| Crystal | Space group | Theory | Result |
|---|---|---|---|
| Sr2InGe | P21/m | r²SCAN | ρph(300 K) along the best-conducting direction (r2SCAN) 53.34 μΩ cm; resistivity anisotropy ρ_max/ρ_min (r2SCAN) 5.61; phonon-limited resistivity at 77 K from the Ziman formula (r2SCAN) 18.53 μΩ cm; r2SCAN phonon-limited TCR at 300 K 0.346 % per K; Drude relaxation time at 300 K (r2SCAN) 12.9 fs; plasma energy ħω_p (r2SCAN) 2.03 eV |
| orthorhombic Ti2CuGe4 | Cmcm | r²SCAN | ρph(300 K) along the best-conducting direction (r2SCAN) 26.65 μΩ cm |
| Y5GaS4 | I4/m | r²SCAN | ρph(300 K) along the best-conducting direction (r2SCAN) 22.48 μΩ cm |
| rhombohedral Fe3Al13 | R3c | r²SCAN | ρph(300 K) along the best-conducting direction (r2SCAN) 119.74 μΩ cm |
| orthorhombic CaRe2Si2 | Imma | r²SCAN | ρph(300 K) along the best-conducting direction (r2SCAN) 27.94 μΩ cm |
| Mg2Ni2Sn | Immm | r²SCAN | ρph(300 K) along the best-conducting direction (r2SCAN) 6.09 μΩ cm; resistivity anisotropy ρ_max/ρ_min (r2SCAN) 3.27; phonon-limited resistivity at 77 K from the Ziman formula (r2SCAN) 2.02 μΩ cm; r2SCAN phonon-limited TCR at 300 K 0.356 % per K; Drude relaxation time at 300 K (r2SCAN) 16.1 fs; plasma energy ħω_p (r2SCAN) 5.21 eV |
| Nb4AlC3 MAX phase | - | r²SCAN | ρph(300 K) along the best-conducting direction (r2SCAN) 34.02 μΩ cm |
| rhombohedral Sc2MgO | R-3m | r²SCAN | ρph(300 K) along the best-conducting direction (r2SCAN) 46.08 μΩ cm |
| orthorhombic La2Rh | Pnma | r²SCAN | ρph(300 K) along the best-conducting direction (r2SCAN) 92.85 μΩ cm; resistivity anisotropy ρ_max/ρ_min (r2SCAN) 1.27; phonon-limited resistivity at 77 K from the Ziman formula (r2SCAN) 24.33 μΩ cm; r2SCAN phonon-limited TCR at 300 K 0.340 % per K; Drude relaxation time at 300 K (r2SCAN) 5.6 fs; plasma energy ħω_p (r2SCAN) 2.85 eV |
| orthorhombic La3SiTe2 | Fddd | r²SCAN | ρph(300 K) along the best-conducting direction (r2SCAN) 33.22 μΩ cm |
| orthorhombic TaNb2B4 | Immm | r²SCAN | ρph(300 K) along the best-conducting direction (r2SCAN) 8.18 μΩ cm; resistivity anisotropy ρ_max/ρ_min (r2SCAN) 1.39; phonon-limited resistivity at 77 K from the Ziman formula (r2SCAN) 0.81 μΩ cm; r2SCAN phonon-limited TCR at 300 K 0.454 % per K; Drude relaxation time at 300 K (r2SCAN) 14.2 fs; plasma energy ħω_p (r2SCAN) 5.90 eV |
| 413 MAX phase AlTi4N3 | - | r²SCAN | ρph(300 K) along the best-conducting direction (r2SCAN) 43.95 μΩ cm |
| B2 NdMg | - | r²SCAN | ρph(300 K) along the best-conducting direction (r2SCAN) 60.71 μΩ cm |
| HoPt4 | Imma | r²SCAN | ρph(300 K) along the best-conducting direction (r2SCAN) 14.22 μΩ cm |
| orthorhombic NaAuGe | Imm2 | r²SCAN | ρph(300 K) along the best-conducting direction (r2SCAN) 12.44 μΩ cm |
| Ti3Si2 | P4/mbm | r²SCAN | ρph(300 K) along the best-conducting direction (r2SCAN) 21.26 μΩ cm |